Formula & Symmetry & Method & ΔE$_{f}$ [eV/atom] & observed \\
\hline
InS & Cmce & r²SCAN+rVV10 & -0.7 & InS (Pnnm): formation enthalpy = -133.9 kJ/mol (298 K) \\
B$_{6}$GeK & Cmce, No. 64 & r²SCAN & 0.1 & - \\
AsO$_{3}$Y & P2$_{1}$/c, No. 14 & r²SCAN & -2.6 & - \\
calcite-type AlBO3 & R-3c & r²SCAN & -3.0 & - \\